Simulation summary

hybrid DFT (HSE06) predicts that a regular Si-O bond near the interface of monoclinic HfO2(001) on amorphous SiO2 (0.6 Å into the amorphous SiO2 from interface 1, total charge 0, reaction: Si-O + H2 → Si-H + H-O) (remark: one path at one site in one model; the bonds that change differ from those named; may include a change elsewhere in the stack; more than one step, with one saddle converged; not checked against measurements) has an Ea,fwd of 2.29 eV and an energy of the transition state relative to the final state of 1.26 eV.

hybrid DFT (HSE06) gives a •Ge≡Si3 dangling-bond center close to the SiO2/relaxed Si0.75Ge0.25(001) interface (0.5 Å into the Si0.75Ge0.25 from interface 2, total charge +1, reaction: Ge-H + H on an anion → bare Ge + H2) (remark: one path at one site in one model; this method missed its lab check) an Ea,fwd of 0.41 eV, an energy of the transition state relative to the final state of 0.13 eV and an energy change of the reaction (products minus reactants) of 0.27 eV.

DFT (r2SCAN) predicts that O vacancy near the amorphous Al2O3/amorphous InGaZn4O7 interface (2.2 Å into the amorphous InGaZn4O7 from interface 1, total charge +1, reaction: H in the O vacancy → the vacancy + H on a nearby anion) (remark: one path at one site in one model; not checked against measurements) has an Ea,fwd of 1.52 eV, an energy of the transition state relative to the final state of 1.57 eV and an energy change of the reaction (products minus reactants) of -0.05 eV.

HISS gives a Si dangling bond (backed by three Si, a centre of the Pb family) near the interface of SiO2 on Si(110) (0.9 Å into the Si from interface 1, total charge 0, reaction: Si• + HF → Si-F + H) (remark: one path at one site in one model; the released atom ends up bonded, not free; not checked against measurements) an Ea,fwd of 1.20 eV, an energy of the transition state relative to the final state of 1.29 eV and an energy change of the reaction (products minus reactants) of -0.09 eV.